Computed values

At the PBEsol ΔSCF on r2SCAN+rVV10 geometries level, a Cl atom (bonded to Al) of intact adsorbed AlCl3 on pristine monoclinic HfO₂(1̄11) (coverage 0.76 per nm²) (remark: its lab check passed, but had no case like this) shows a Cl 2p3/2 core-level binding energy (CLBE, from the surface's pre-adsorption vacuum level, aligned to one measured peak) of 204.21 eV.